Within r²SCAN, W3C2 (space group Amm2) is found to have a ΔH<sub>f</sub> of -0.1 eV per atom.

Within r²SCAN, AlBN<sub>2</sub> (space group P2<sub>1</sub>) is found to have a ΔH<sub>f</sub> of -1.4 eV per atom.

Within r²SCAN, Mg<sub>4</sub>Cu<sub>3</sub>Zn<sub>11</sub> (space group C2/m) is found to have a ΔH<sub>f</sub> of -0.2 eV per atom.

Within r²SCAN, Sr3Nb2CS4 (space group C2/c) is found to have a ΔH<sub>f</sub> of -1.8 eV per atom.